harmonic transition-state theory on rev-vdW-DF2 gives the dissociation of adsorbed SiH₂I₂ into adsorbed SiHI₂ and H on O-covered, Si-terminated tetragonal WSi₂(112) (12.9 O nm⁻²) (in-plane cell area 1.24 nm²) (remark: this method missed its lab check on clean surfaces' barriers; the surface itself rearranges; may include a further rebuilding of the surface) a log10(k_rev/s⁻¹) at 300 °C, per site at unit coverages of -0.3 and a log10 of the probability of reaction per impinging gas molecule at 300 °C, provided the layer does not block it of -8.6.

harmonic transition-state theory on r2SCAN+rVV10//rev-vdW-DF2 gives the reaction Co(tmeda)(C2H4)Cl* → Co(tmeda)Cl* + C2H4* on Co(0001) (tmeda: tetramethylethylenediamine) (remark: the same calculation in rev-vdW-DF2 missed its lab check on barriers; a pose with a barely broken bond is lower; its magnetic state may differ from rev-vdW-DF2's; only an estimate, as no saddle converged) a log10(k_rev/s⁻¹) at 300 °C, per site at unit coverages of 7.9.